Simulation summary

a-InGaZnO (In:Ga:Zn = 2:1:1), H atom (of a hydroxyl; nearest O at 0.979 and 1.99 Å; its O has Zn at 2.05 Å (which has 4 O), In at 2.23 Å (6 O), In at 2.25 Å (6 O)) at interstitial H (charge -1; as a hydroxyl; nearest metals In at 2.6 Å, Zn at 2.6 Å, In at 2.6 Å, In at 2.6 Å and Zn at 2.7 Å)
functional: r²SCAN
remark: such values missed their lab check, which had only other elements; a learned potential made the glass; it may ionize in a larger cell; metals trap two of the electrons, and in HSE06 such forms are almost never as stable as charge +1
quadrupolar coupling C_Q(²H): 0.250 MHz
asymmetry parameter of the nuclear quadrupole interaction: 0.04

gaseous GaMe3(OMe2)⁻, doublet, in loosely held pieces, anion of: (dimethyl ether)trimethylgallium
functional: ωB97X-D3(BJ)
remark: the ion is at best metastable
E_ZPE: 5.074 eV

Ta2Be [I4/mcm]
functional: r²SCAN
remark: not checked against measurements
a-axis ρ₀λ figure of merit in the constant-mean-free-path approximation: 13.9 ×10⁻¹⁶ Ω m²
(ρ₀λ)_c, constant mean free path: 9.15 ×10⁻¹⁶ Ω m²
orientation-averaged ρ₀λ figure of merit in the constant-mean-free-path approximation: 11.9 ×10⁻¹⁶ Ω m²

bond-breaking attack by aqueous F⁻, with NH4⁺ present, on the Si–O bond of the low-k SiOCH model cluster Si(CH3)3–OSiH3, explicit solvation by 3 extra waters, 1 molar etchant in preassociated form, associative channel
functional: r2SCAN-D4/SMD//B3LYP-D4
remark: this method missed its lab check; the change with temperature is unreliable
log10 of the pseudo-first-order Eyring rate constant per bond in s⁻¹ at 80 °C and 1 mol/L preassociated etchant: -1.1

wurtzite zinc monoxide, Sb_{Zn} center, q = +2, S = 1/2, approximately C_3v symmetry
functional: r2SCAN on HSE06 geometries
remark: this charge is never the stable one
combined contribution of all oxygen atoms to the net spin magnetisation: 0.71 electrons
combined contribution of all antimony atoms to the net spin magnetisation: 0.22 electrons
combined contribution of all zinc atoms to the net spin magnetisation: 0.07 electrons

gaseous SnF3I, name: trifluoroiodotin
functional: PBE0-D3(BJ)//ωB97X-D3(BJ)
remark: not checked against measurements
VIE: 11.10 eV
adiabatic ionization energy: 10.60 eV
electron affinity (adiabatic): 2.70 eV

aluminum(III) oxide (Al2O3) [R-3c], corundum-type, [10-1-1] tensile loading, remaining stresses kept at zero
functional: r²SCAN
lateral strain in the [-12-10] direction at 1% elongation: -0.2 %
lateral strain in the [-12-10] direction at 2.5% elongation: -0.6 %
lateral strain in the [-12-10] direction at 5% elongation: -1.3 %
lateral strain in the [-12-10] direction at 7.5% elongation: -2.0 %
lateral strain in the [-12-10] direction at 8.8% elongation: -2.4 %
lateral strain in the [-12-10] direction at 10% elongation: -2.8 %

indium monoarsenide (InAs) [F-43m], shear displacement of 1/6[11-2] across the (111) slip plane, glide set, hole-doped to 10×10²⁰ h⁺/cm³
functional: HSE06 on r2SCAN geometries
remark: not checked against measurements; the cell has little or no gap
γ_us (normal relaxation only): 819 mJ/m²
γ-surface energy at the full slip vector, atoms relaxed only perpendicular to the slip plane: 23.7 mJ/m²

gaseous tBuCHO⁺, doublet, cation of: 2,2-dimethylpropanal
functional: ωB97X-D3(BJ)
highest Hirshfeld spin density on any one CH3 group: 0.06
Hirshfeld-integrated spin density on the C atom without attached H: 0.19
unpaired spin population on the CH group from Hirshfeld analysis: 0.21
net Hirshfeld spin population at the O site: 0.44

scandium trialuminide (Al3Sc) [Pm-3m], substitutional W on the Sc sublattice at an anti-phase boundary on (111), fault vector 1/2[1-10]
functional: r2SCAN (VASP)
V_rel (far from the fault): -11.2 Å^3

the reaction Cu(hfac)2(g) + 2 [AlCl3]2(g) + 4 H2(g) → CuAl2(s) + 2 Al(hfac)Cl2(g) + 8 HCl(g), hfac: hexafluoroacetylacetonate
functional: RPBE//rev-vdW-DF2
remark: this method missed its lab check, putting depositions too far uphill
electronic contribution to the reaction energy: 4.68 eV
ΔG at 200 °C with each gas at 1 bar: 2.46 eV
ΔG at 300 °C with each gas at 1 bar: 2.00 eV
ΔG at 400 °C with each gas at 1 bar: 1.55 eV

the gas-phase dissociative ionization e⁻ + PCl2(OtBu) → PCl(OtBu) + Cl⁺ + 2 e⁻
functional: r2SCAN-D4//ωB97X-D3(BJ)
remark: not checked against measurements
reaction threshold energy from thermochemistry at 0 K: 16.46 eV